Calculated properties

compound  case  theory  remark  result
OH-terminated α-cristobalite SiO₂(101), 4.9 single SiOH/nm²  reaction O-H* + AlMe3 → O-AlMe2* + CH4 (first ligand exchange), lateral cell area of 1.63 nm²  RPBE//r²SCAN+rVV10  r2SCAN+rVV10 missed its lab check on barriers  activation barrier relative to the adsorbed state 0.41 eV; apparent activation energy (TS relative to the separated reactants) 0.19 eV; reverse barrier height with respect to the products in their adsorbed state 1.86 eV
aqueous In–N oxidation reaction between Br₂ and the In(OH)₂(H₂O)–NH₂ molecular cluster model of InN  with 3 extra water molecules treated explicitly, 1 mol L⁻¹ etchant, oxidation via a multistep mechanism  r²SCAN-D4/SMD//B3LYP-D4  this method missed its lab check; rough, as its top isn't a saddle; the metal has fewer neighbors than in many solids, so may react far more easily than its film; the metal may hold too few waters; ωB97M-V's barriers on metals are below measured ones  Gibbs free energy barrier at 25 °C (largest rise from the reactants or any preceding minimum) 63.7 kJ mol⁻¹; per-bond log10 TST rate (rate in s⁻¹) for 1 M etchant at T = 25 °C 1.6
Cu (111), bare  reaction C4H10O3P* → C4H10O2P* + O* at a full inhibitor layer of butylphosphonic acid (bound by BuPO3H2 → PC4H10O3* + ½ H2; 5.4 per nm²), slab cell with a surface area of 1.48 nm²  r²SCAN+rVV10  this method missed its lab check on layers' densities and losses; other bonds change too  activation energy E_a 2.35 eV
reaction Al(CH3CH(CH2)CH3)(EtCp)* → Al(EtCp)* + CH3CH(CH2)CH3* on Al/Co-terminated CoAl(110)  -  optB88-vdW//rev-vdW-DF2  this method puts whole depositions too far uphill; the program warned about an electronic state  reaction energy E_rxn, non-interacting separate adsorbates 0.16 eV
gas-phase dissociative electron attachment e⁻ + TaCl4(OMe) → TaCl4 + OCH3⁻  -  PBE0-D3(BJ)//ωB97X-D3(BJ)  not checked against measurements  thermochemical threshold at 0 K 2.55 eV
hydrogen interstitial (H_i) in amorphous In₂O₃  site average  HSE06  a learned potential made the glass; not checked against measurements; leaves out levels buried in the valence band, so may be too shallow; some of its traps are shallow in r2SCAN, and may ionise in a larger cell  filled Kohn-Sham defect level relative to the conduction band minimum (charge -1, as a hydroxyl beside two trapped electrons) -0.48 eV
amorphous InGaZnO4 of low density (4.75 g/cm³)  Ga atom (bonded to 4 O at 1.81 to 1.90 Å), defect-free, quenched sample 2  r2SCAN  such values missed their lab check; a learned potential made the glass  nuclear quadrupole coupling constant C_Q of ⁷¹Ga 16.3 MHz; EFG tensor asymmetry 0.55
O vacancy with added 2 F near the interface of SiO2 on the polar faces of GaN  interface 1, GaN (0001) (Ga face)/amorphous SiO₂, d = 0.7 Å into the SiO₂  HSE06  one site in one model; not checked against measurements  binding energy (positive if bound) relative to 2 separate atoms of interstitial F 4.2 Å into the amorphous SiO2 (Fermi level at the VBM of GaN) 2.57 eV; binding energy (positive if bound) relative to 2 separate atoms of interstitial F 4.2 Å into the amorphous SiO2 (Fermi level at mid-gap of GaN) 5.32 eV; binding energy (positive if bound) relative to 2 separate atoms of interstitial F 4.2 Å into the amorphous SiO2 (Fermi level at the CBM of GaN) 2.42 eV
Si₄₀C₄₄H₆₀ model of a-SiC:H at 42 at% H  reaction Si-Si + NH3 → Si-NH2 + H-Si of one molecule with one Si-Si bond, at one 2.39 Å bond picked for a low product, with the attacked Si bonded to 1 H, 2 C and 1 Si, and the leaving Si to 2 C and 2 Si at angles of 95°, 115° and 130° to the bond  r²SCAN on r²SCAN+rVV10 geometries  barely checked against measurements; the glass is a bond-switching model; other bonds change too; probably about 0.2 eV too low, to judge by coupled cluster on molecules  energy of the transition state with respect to the separated reactants (free molecule and glass) 3.50 eV; activation energy relative to the molecule's lowest-energy state next to the bond 3.35 eV
amorphous 2:1:1 indium-gallium-zinc oxide  O atom (bonded to 1 In and 2 Ga; 3.47 Å from the defect) at an O vacancy holding one H (charge -1; as H on metal; the missing O was bonded to 1 In, 1 Ga and 1 Zn; nearest metals In at 2.2 Å, In at 2.6 Å, Ga at 3.3 Å, Zn at 3.6 Å and Ga at 3.8 Å)  r2SCAN  not checked against measurements; a learned potential made the glass; it may ionize in a larger cell; metals trap two of the electrons, and in HSE06 such forms are almost never as stable as charge +1; includes a lasting rearrangement of the glass; without the cell's charged background, about 0.2 eV higher per unit of positive charge; with the core hole its sign may differ  ΔE_B(O 1s, initial state) with respect to the pristine-film O average 0.31 eV; initial-state oxygen 1s core-electron binding energy minus that of the same atom without the defect -0.06 eV
La + Hf system (two neutral atoms in free space)  lowest-energy electronic solution found  scalar-relativistic r²SCAN  -  energy of the second-lowest electron configuration found relative to the lowest at r = 1.4 Å 0.44 eV; energy of the second-lowest electron configuration found relative to the lowest at r = 1.5 Å 0.07 eV; energy of the second-lowest electron configuration found relative to the lowest at r = 1.6 Å 0.29 eV; energy of the second-lowest electron configuration found relative to the lowest at r = 1.8 Å 0.23 eV; energy of the second-lowest electron configuration found relative to the lowest at r = 2 Å 0.14 eV; energy of the second-lowest electron configuration found relative to the lowest at r = 2.2 Å 0.29 eV
clean (100) surface of TiN  reaction HfCp(NMe2)3 → Hf(C5H5)(NMe2)2* + NMe2* (dissociative adsorption), lateral cell area of 1.16 nm²  transition-state theory on rev-vdW-DF2//r²SCAN+rVV10  r2SCAN+rVV10 missed its lab check on barriers; crowded by its periodic images; its electronic state is in doubt  log₁₀ of the first-order rate constant for reaction from the adsorbed state, in s⁻¹, at 100 °C 2.6; log₁₀ of the first-order rate constant for reaction from the adsorbed state, in s⁻¹, at 200 °C 4.8; log₁₀ of the first-order rate constant for reaction from the adsorbed state, in s⁻¹, at 300 °C 6.3; log₁₀ of the first-order rate constant for reaction from the adsorbed state, in s⁻¹, at 400 °C 7.3
wurtzite AlN  mercury on the aluminum site, total spin moment of 1 μB in the 0 charge state and 0 μB in the -1 charge state  DD-r²SCAN  such values missed their lab check  emission bandwidth at 0 K for electron capture by a center of charge 0 0.44 eV; PL band width W(0 K) for hole capture by the -1 state 0.42 eV
amorphous 1:4:1 indium-gallium-zinc oxide  In atom (neighbours O at 2.13, 2.17, 2.20, 2.23, 2.29 and 2.44 Å; nearest metal Ga at 3.29 Å; 5.29 Å from the defect) at an O vacancy (charge +1; the missing O was bonded to 3 Ga; nearest metals Ga at 1.7 Å, Ga at 2.1 Å, Ga at 2.4 Å, Ga at 3.4 Å and In at 3.6 Å)  LAK on r²SCAN geometries  not checked against measurements; a learned potential made the glass; the isotropic part lacks core polarization; this form is never the stable one in HSE06  A_iso(¹¹⁵In) 54.1 MHz; smallest-magnitude principal value of the ¹¹⁵In hyperfine tensor 51.7 MHz; intermediate-magnitude principal value of the ¹¹⁵In hyperfine tensor 51.8 MHz; A_max(¹¹⁵In) (hyperfine principal value of largest magnitude) 58.6 MHz
free-standing α-Al₂O₃(011̄2) thin film (corundum, R3̄c, 8 cation layers)  indexed to lattice parameters 4.8, 4.8 and 13.0 Å, peroxo groups on both faces, from 1 added O per 24 Å² cell on each  r²SCAN+rVV10  not checked against measurements  surface energy σ (mean of both faces, relative to the crystal and free O2 at 0 K) 2.89 J/m2; energy above the bulk α polymorph (corundum, R3̄c) plus free O₂ at 0 K 548.1 meV per cation; ΔE per O added as peroxide (from bare film + O₂, ΔE < 0 favourable) 1.066 eV; unsigned vacuum potential jump ΔV_vac between opposite faces 0.01 eV; ionization energy shift with respect to the bare film (referenced to the bulk band edge, average of both faces) 1.47 eV
octafluorocyclobutane adsorbed on bare CoSi2(111), ending in a Si-Co-Si trilayer  adsorbed without dissociation, 0.91/nm²  r²SCAN+rVV10  not checked against measurements  adsorption energy, defined as E(adsorbate/surface) − E(surface) − E(free adsorbate) -0.33 eV